First-principles data

Ta8Os (R-3), spin-orbit: if heavy
functional: Eliashberg theory (on r2SCAN's linear response, with PBEsol's spin-orbit correction)
coherence length without defects: 156.9 nm
spread of the superconducting gap over the Fermi surface in r2SCAN, with any correction for spin-orbit coupling: 29 %
product of λ and the phonons' mean square energy in r2SCAN, with any correction for spin-orbit coupling: 151 meV²

Ta8Ru (R-3), spin-orbit: if heavy
functional: Eliashberg theory (on r2SCAN's linear response, with PBEsol's spin-orbit correction)
coherence length without defects: 125.8 nm
spread of the superconducting gap over the Fermi surface in r2SCAN, with any correction for spin-orbit coupling: 28 %
product of λ and the phonons' mean square energy in r2SCAN, with any correction for spin-orbit coupling: 156 meV²

Ta2BN (Cmcm)
functional: Eliashberg theory (on r2SCAN's linear response, with PBEsol's spin-orbit correction)
coherence length without defects: 204 nm
product of λ and the phonons' mean square energy in r2SCAN, with any correction for spin-orbit coupling: 687 meV²
logarithmic mean energy of the phonons that couple in r2SCAN, with any correction for spin-orbit coupling: 20.7 meV